First-principles data

PBEsol gives rhombohedral BTO (uniaxial strain ∥ [112̄0]: +2.25%, transverse dimensions constant) a wavenumber of the lowest-lying optical phonon at the Brillouin zone centre (negative if imaginary) of 144.2 cm^-1, an average high-frequency dielectric constant of 5.831 and a n∞ (orientational average) of 2.415. As measured, unstrained BaTiO3 (P4mm) has an electronic permittivity of 5.76 (square of refractive index) and a refractive index of 2.365 (at 546 nm).
HSE06 predicts that Au₂ZnSnSe₃S (space group Cm) has a formation enthalpy of -0.31 eV atom⁻¹.